DFT results

1. Fe3Ni5 [Pmm2, No. 25], (001)-plane biaxial strain: +1%: r2SCAN density of states N(E) averaged over approximately E_F ± 0.2 eV 0.872 states/eV per atom, spin polarization near E_F -69.67 %, maximum local spin moment 3.002 μ_B
2. C2MnTa [Amm2, No. 38], in the unit cell of MnVC2: PBEsol density of states N(E) averaged over approximately E_F ± 0.2 eV 0.560 states/eV per atom, mean Fermi speed 3.545 10⁵ m/s, spin polarization near E_F -13.05 %, maximum local spin moment 0.406 μ_B
3. AuBe5-type ZrNi5 [F-43m], -1.2% biaxial strain in the (111) plane: LDA density of states N(E) averaged over approximately E_F ± 0.2 eV 1.176 states/eV per atom, spin polarization near E_F -24.22 %, maximum local spin moment 0.262 μ_B
4. ordered Zr0.25Hf0.75Si [Pm, No. 6], +2.4% biaxial (001) strain at constant perpendicular cell length: PBEsol density of states N(E) averaged over approximately E_F ± 0.2 eV 0.244 states/eV per atom
5. AlILiP [P63mc, No. 186], (0001)-plane biaxial strain: +2%: r2SCAN+rVV10 (remark: doubtful) density of states N(E) averaged over approximately E_F ± 0.2 eV 0.081 states/eV per atom
6. Ag3Sb [Pmm2], -2% biaxial strain in the (100) plane: PBE density of states N(E) averaged over approximately E_F ± 0.2 eV 0.302 states/eV per atom, average in-plane stress (tensile positive) -1.212 GPa
7. GeN2Zn [P-6m2, No. 187]: optB88-vdW (remark: doubtful) density of states N(E) averaged over approximately E_F ± 0.2 eV 0.392 states/eV per atom
8. AgMoO3 [Pm-3m, No. 221]: PBE (remark: doubtful) density of states N(E) averaged over approximately E_F ± 0.2 eV 0.237 states/eV per atom
9. RhGe [F-43m]: r2SCAN density of states N(E) averaged over approximately E_F ± 0.2 eV 0.368 states/eV per atom, mean Fermi speed 8.921 10⁵ m/s, structural energy difference relative to the Pm-3m form 170.4 meV/atom
10. ordered Zr0.5Ti0.5N [P4/mmm, No. 123], (001)-plane biaxial strain: -1.6%: LAK density of states N(E) averaged over approximately E_F ± 0.2 eV 0.416 states/eV per atom, mean Fermi speed 7.294 10⁵ m/s, ΔE vs. the undeformed cell 12.21 meV/atom, average in-plane stress (tensile positive) -11.03 GPa
11. AuBi8Pd [C222, No. 21], (100)-plane biaxial strain: -3%: rev-vdW-DF2 density of states N(E) averaged over approximately E_F ± 0.2 eV 0.571 states/eV per atom
12. HfCl3 [P63/mcm], at 0.5 GPa: r2SCAN+D3(BJ) (remark: doubtful) density of states N(E) averaged over approximately E_F ± 0.2 eV 0.296 states/eV per atom
13. Ti2InC [P63/mmc]: r2SCAN density of states N(E) averaged over approximately E_F ± 0.2 eV 0.285 states/eV per atom
14. InLiOTe [Pmm2, No. 25], +1.6% biaxial (001) strain at constant perpendicular cell length: r2SCAN density of states N(E) averaged over approximately E_F ± 0.2 eV 0.198 states/eV per atom, mean Fermi speed 4.277 10⁵ m/s
15. Cu2NiSn [Pm, No. 6], -0.5% strain applied along the [100] axis: PBE density of states N(E) averaged over approximately E_F ± 0.2 eV 0.489 states/eV per atom
16. Fe5Ni2 [C2/m, No. 12], (001)-plane biaxial strain: -2.4%: PBE density of states N(E) averaged over approximately E_F ± 0.2 eV 1.091 states/eV per atom, spin polarization near E_F -26.82 %, maximum local spin moment 2.574 μ_B, average in-plane stress (tensile positive) -8.939 GPa